Computed values

formula & space group & case & functional & result \\
\hline
SnSi$_6$C & #156 & Sb-on-Sn substitution, 1 in 4 & DFT-r2SCAN & cell length a 3.791 Å; lattice constant c 12.53 Å; mean dopant–nearest-neighbour distance 2.199 Å; lattice volume change on a per-atom basis 1.497 % \\
AuYO$_2$ & #194 & Al-on-Y substitution, 1 in 8 & DFT-r2SCAN & cell length a 3.477 Å; lattice constant c 12.05 Å; mean dopant-site bond length (CN = 6) 1.990 Å; lattice volume change on a per-atom basis -4.512 % \\
BaV2MoO8 & C2/m & - & DFT-PBEsol & cell length a 9.591 Å; unit-cell parameter b 5.533 Å; lattice constant c 7.076 Å; ρ 4.096 g/cc; mean nearest-neighbor separation 1.821 Å; mean bond length at the Ba site for 6-fold coordination 2.810 Å \\
TaSiC$_2$ & #8 & - & DFT-r2SCAN & cell length a 11.04 Å; unit-cell parameter b 3.248 Å; lattice constant c 6.152 Å; ρ 8.259 g/cc; mean nearest-neighbor separation 1.931 Å; β angle of the conventional unit cell 121.8 deg \\
Hf2ZrTi2S10 & P3m1 & Br substituting for S (site 8 of 10), 1 in 30 & r2SCAN+rVV10 & cell length a 3.559 Å; lattice constant c 29.18 Å; mean dopant-site bond length (CN = 3) 2.779 Å; lattice volume change on a per-atom basis 0.320 % \\
BiCuO$_2$ & #71 & P-on-O substitution, 1 in 16 & DFT-r2SCAN & cell length a 4.033 Å; unit-cell parameter b 6.013 Å; lattice constant c 11.30 Å; mean dopant–nearest-neighbour distance 2.080 Å; lattice volume change on a per-atom basis 3.917 % \\
VZn$_2$O$_4$ & #74 & Ga-on-Zn substitution (6-fold site), 1 in 8 & DFT-r2SCAN & cell length a 5.926 Å; unit-cell parameter b 5.932 Å; lattice constant c 8.384 Å; mean dopant-site bond length (CN = 6) 1.984 Å; lattice volume change on a per-atom basis -0.304 % \\
OsKOBr$_4$ & - & Na-on-K substitution in a sheet, 1 in 4 & DFT-r2SCAN & cell length a 3.683 Å; unit-cell parameter b 7.667 Å; distance between the outermost atomic planes 3.602 Å; mean dopant-site bond length (CN = 16) 3.614 Å; relative variation of the area per atom -1.710 % \\
ordered Mg$_{0.25}$Zn$_{0.75}$O & #63 & Cu-on-Mg substitution, 1 in 4 & DFT-r2SCAN & cell length a 7.820 Å; unit-cell parameter b 7.834 Å; lattice constant c 6.448 Å; mean dopant-site bond length (CN = 4) 1.984 Å; lattice volume change on a per-atom basis 0.045 % \\
CaPdAl6 & P4/mmm & - & DFT-r2SCAN & cell length a 4.230 Å; lattice constant c 8.626 Å \\
InZrSeS & #160 & - & DFT-PBEsol & cell length a 3.588 Å; lattice constant c 24.33 Å \\
RbSeS$_2$ & #1 & - & DFT-PBEsol & cell length a 6.005 Å; unit-cell parameter b 6.310 Å; lattice constant c 6.891 Å; ρ 3.268 g/cc; mean nearest-neighbor separation 2.434 Å; avg. NN distance (Se) 2.310 Å \\
In2GaAs2Sb & P-3m1 & Ge substituting for Ga, 1 in 4 & DFT-r2SCAN & cell length a 3.967 Å; lattice constant c 10.28 Å; mean dopant-site bond length (CN = 6) 2.740 Å; lattice volume change on a per-atom basis 0.222 % \\
Cu$_3$GeTe$_4$ & #121 & - & DFT-r2SCAN & cell length a 5.928 Å; lattice constant c 11.92 Å \\
Np$_4$SO$_3$ & #221 & Ta-on-Np substitution (next to 4 O and 2 S), 6.25% Ta & DFT-PBEsol & cell length a 4.960 Å; mean dopant-site bond length (CN = 6) 2.537 Å; lattice volume change on a per-atom basis -0.108 % \\
WNb$_4$TiC$_4$ & #2 & - & DFT-r2SCAN & cell length a 3.129 Å; unit-cell parameter b 5.419 Å; lattice constant c 7.593 Å \\